DFT results

| Compound | System | Method | Remark | Result |
|---|---|---|---|---|
| OH-terminated amorphous SiO2 (4.1 OH nm⁻²) | band of the O-H stretch of weakly hydrogen-bonded OH bonded to Si (one mode per cell) at the reacting site after the step O-H* + Si2Cl6 → O-Si(SiCl3)Cl2* + HCl (SiCl3 = trichlorosilyl), simulation cell of 1.5 nm² | PBEsol | not checked against measurements; one small patch, and a learned potential made the glass; the product may have lower forms; rough, from few k-points | total in-plane IR intensity per cell (both components added) 990 km/mol |
| 2×1-reconstructed (100) face of silicon with one hydrogen atom chemisorbed on every dimer atom | band of the bend of SiH bonded to three Si (8 modes per cell) at the reacting site before the step Si-H* + RuCp2 → Si-Ru(C5H5)* + CpH, simulation cell of 1.2 nm² | rev-vdW-DF2 | not checked against measurements | IR intensity per cell with the field normal to the surface 0.8 km/mol |
| (0001) surface of β-Si3N4 bearing 6.0 NH2 and 6.0 NH per square nanometer | band of the symmetric N-H stretch of NH2 bonded to Si (one mode per cell) at the reacting site after the step Mo(CO)6 → Mo(CO)5* + CO, simulation cell of 1.5 nm² | rev-vdW-DF2 | not checked against measurements; the product may have lower forms | IR intensity per cell with the field normal to the surface 0.9 km/mol |